First-principles data

Pd(100) surface kept at 300 K and dosed with copper at 0.02 ML/s | PBE barriers and bonds in kinetic Monte Carlo | log₁₀ of the surface density of islands in 1/cm² 13.29 | seed-layer fraction not covered at 1 monolayers 0.440 %
Au on Pd(100), at 300 K and 0.02 ML/s | PBE barriers and bonds in kinetic Monte Carlo | log₁₀ of the surface density of islands in 1/cm² 12.73 | seed-layer fraction not covered at 1 monolayers 3.70 %
Cu on Rh(100), at 350 K and 0.1 ML/s | PBE barriers and bonds in kinetic Monte Carlo | log₁₀ of the surface density of islands in 1/cm² 12.79 | seed-layer fraction not covered at 1 monolayers 7.24 %
Rh on Rh(100), at 670 K and 1.2 ML/s | PBE barriers and bonds in kinetic Monte Carlo | log₁₀ of the surface density of islands in 1/cm² 12.46 | seed-layer fraction not covered at 1 monolayers 8.47 %